Computed values

1. BaLi2GeO4 (space group I-42m, no. 121), (100) face, 8.1 Å film: r2SCAN+D3(BJ)-ATM (remark: doubtful: it includes the strain energy of another functional's geometry) surface energy 1.0 J/m2